DFT results

We ran DFT-HSE06 on the (100) surface of Ag2CuSbSe4 in I-42m (5.7 Å film) (remark: doubtful: it includes the strain energy of another functional's geometry) and found that its surface energy σ is 0.44 J/m^2.
We ran DFT-HSE06 on the (010) surface plane of gold tin antimonide Au₂Sn₂Sb in Cmc2₁ (slab thickness = 18.8 Å) (remark: doubtful: it includes the strain energy of another functional's geometry) and found that its surface energy σ is 0.49 J/m^2.
When ordered Zr₀.₅Ti₀.₅Fe(110) in P4/mmm (slab thickness = 4.3 Å) is calculated with EAM (force field), the surface energy σ is 2.16 J/m^2.
We ran MACE-MPA-0 (machine-learned potential) on the (001) surface plane of barium nickel oxide Ba₂NiO₄ in I4/mmm (slab thickness = 12.9 Å) and found that its surface energy σ is 0.45 J/m^2.
We ran DFT-HSE06 on the (100) surface of SrAuIn in Pnma (7.7 Å film) (remark: doubtful: it includes the strain energy of another functional's geometry) and found that its surface energy σ is 0.78 J/m^2.
When the (010) surface of PtGeTe in Pca21 (12.6 Å film) is calculated with MACE-MPA-0 (machine-learned potential), the surface energy σ is 0.40 J/m^2.
When the (110) surface of SmPtSi in I41md (5.9 Å film) is calculated with MACE-MPA-0 (machine-learned potential), the surface energy σ is 1.19 J/m^2.
We ran DFT-PBEsol on the (001) surface of Pd2AsSe in P21/c (5.7 Å film) and found that its surface energy σ is 0.87 J/m^2.
When Ca₄PBr₅(010) in C2/m (slab thickness = 6.2 Å) is calculated with DFT (LDA) (remark: doubtful: it includes the strain energy of another functional's geometry), the surface energy σ is 0.68 J/m^2.
When the (112̄0) surface plane of Mg-La-Ni-Ga compound MgLaNi₂Ga₂ in P3̄m1 (slab thickness = 6.3 Å) is calculated with HSE12s (remark: doubtful: it includes the strain energy of another functional's geometry), the surface energy σ is 1.27 J/m^2.
When the (10-11) surface of AlB2-type MgB2 in P6/mmm (10.6 Å film) is calculated with DFT-HSE06 (remark: doubtful: it includes the strain energy of another functional's geometry), the surface energy σ is 1.90 J/m^2.
When the (100) surface plane of Hf-Fe compound Hf₄Fe in I4/m (slab thickness = 7.7 Å) is calculated with DFT-HSE06 (remark: doubtful: it includes the strain energy of another functional's geometry), the surface energy σ is 2.14 J/m^2.